DFT results

Ge(001)-(2×1) with no spectator adsorbates around the reaction site, reaction H* + H* → H2(g) (recombinative desorption) at neighbouring atoms of two dimers in one row (Ge-H and Si-H), A = 2.56 nm² per surface cell by transition-state theory on HSE06-D3(BJ)//r²SCAN+rVV10 (remark: r2SCAN+rVV10 missed its lab check on barriers) => lg(k/s⁻¹) at 300 °C -1.9, lg(k/s⁻¹) at 400 °C 0.4, lg(k/s⁻¹) at 500 °C 2.0
α-cristobalite SiO2(101) with 4.9 single silanols per nm², reaction O-H* + SiH2(NHtBu)2 → O-SiH2(NHtBu)* + tBuNH2 (first ligand exchange), 1.63 nm² cell by transition-state theory on r²SCAN+rVV10 (remark: this method missed its lab check on barriers) => log10 k_ads→TS (k in s⁻¹) at 100 °C 7.0, log10 k_ads→TS (k in s⁻¹) at 200 °C 8.2, log10 k_ads→TS (k in s⁻¹) at 300 °C 8.9, log10 k_ads→TS (k in s⁻¹) at 400 °C 9.4
2×1-reconstructed clean Si(001), reaction GeH3SiH3(g) → GeH3* + SiH3* (dissociative adsorption; the two halves go to opposite ends of two neighbouring dimers) at whichever two nearby dimer atoms give the lowest path (bare Si and bare Si), A = 2.36 nm² per surface cell by transition-state theory on r²SCAN+rVV10 (remark: this method missed its lab check on barriers; other bonds change too) => log10 k_ads→TS (k in s⁻¹) at 800 °C 10.7, log10 k_ads→TS (k in s⁻¹) at 1000 °C 11.0